Simulation summary

Q: What does rev-vdW-DF2 give for the reaction RhCp(CO)2* → RhCp(CO)* + CO* on Rh(111) precovered with 5.7 CO per nm² (1.57 nm² surface supercell) (remark: this method missed its lab check on clean surfaces' barriers; the clean surface's value is doubtful)?
A: The transition-state destabilisation relative to the clean surface, both energies referenced to the gas (positive = less stable) is -0.24 eV.

Q: What does r2SCAN+rVV10//rev-vdW-DF2 give for CH$_3$CH$_2$OH* → CH$_3$CH$_2$O* + H* on Ru(0001) at a precoverage of 1.3 COD per nm² (1.59 nm² cell, cod: 1,5-cyclooctadiene) (remark: the same calculation in rev-vdW-DF2 missed its lab check on clean surfaces' barriers; it binds differently on the clean surface; the clean surface's cell may differ in width)?
A: The transition-state destabilisation relative to the clean surface, both energies referenced to the gas (positive = less stable) is 0.03 eV.

Task: estimate the optB88-vdW//rev-vdW-DF2 result for MoOCl$_4$* dissociation to MoOCl$_3$* + Cl* on CH$_3$/Mo(321) with 7.2 CH$_3$ species/nm² (1.11 nm² surface supercell) (remark: the same calculation in rev-vdW-DF2 missed its lab check on clean surfaces' barriers; the saddle has no imaginary mode on a rigid slab; the layer rearranges into a higher form than its reference, and a lower one may exist; the search may have missed a lower arrangement of the layer).
Answer: transition-state destabilisation relative to the clean surface, both energies referenced to the gas (positive = less stable) 3.96 eV

Task: estimate the r2SCAN+rVV10//rev-vdW-DF2 result for the conversion of surface-bound CH$_3$CH$_2$I to surface-bound C$_2$H$_5$ and one I adatom on Ir(111) with acac preadsorbed at an areal density of 3.1 nm⁻² (1.61 nm² cell, acac: acetylacetonate) (remark: the same calculation in rev-vdW-DF2 missed its lab check on clean surfaces' barriers; the layer has a lower arrangement that the search missed; the layer rearranges into a higher form than its reference, and a lower one may exist; the search may have missed a lower arrangement of the layer; it binds differently on the clean surface; the clean surface's cell may differ in width; further bonds break past the saddle).
Answer: transition-state destabilisation relative to the clean surface, both energies referenced to the gas (positive = less stable) 1.39 eV